Ge_DB (three Ge neighbors) in the vicinity of the interface between N-containing GeO2 and Ge(001) (Ge side of interface 2, d = 0.9 Å) was studied in HISS (remark: one site in one model; one charge is only metastable; the same calculation in HSE06 failed its lab check on Si and SiC), where its transition level above valence band of Ge (+1/0) equals -0.25 eV.